First-principles data

According to r2SCAN+rVV10, a (1-10)-oriented Sc3Ge6SbTe12 surface (P-1) has a γ_surf of 0.43 J/m2.

At the DFT (PBEsol) level, the (101) surface of ScWC (Imma) shows a γ_surf of 2.56 J/m2.

According to DFT (r2SCAN), a (001)-oriented Sr2Pt surface (Pnma) (remark: perhaps lowered by a distortion) has a γ_surf of 0.44 J/m2.

According to DFT (r2SCAN), a (111)-oriented Ti2BiSb3 surface (Fmm2) has a γ_surf of 0.85 J/m2.

According to DFT (r2SCAN), a (001)-oriented Zn3CoSe4 surface (P-4m2) has a γ_surf of 0.60 J/m2.

According to DFT (r2SCAN), a (110)-oriented HfZrIr2Sb2 surface (P-4m2) has a γ_surf of 2.00 J/m2.

According to DFT (r2SCAN), a (102)-oriented Zr2Sn surface (Pnma) has a γ_surf of 1.55 J/m2.

At the r2SCAN+rVV10 level, a (100)-oriented Ba3SrC6 surface (P-1) shows a γ_surf of 0.76 J/m2.

At the DFT (r2SCAN) level, a (131)-oriented Ca4SiTe2 surface (Cc) (remark: may be polar) shows a γ_surf of 0.61 J/m2.

According to r2SCAN+rVV10, a (10-1)-oriented NbOI3 surface (C2) has a γ_surf of 0.16 J/m2.

At the DFT (r2SCAN) level, a (111)-oriented LiTl11Pa4F32 surface (Cm) shows a γ_surf of 0.19 J/m2.

According to DFT (r2SCAN), a (10-12)-oriented Th2O2S surface (P-3m1) has a γ_surf of 1.16 J/m2.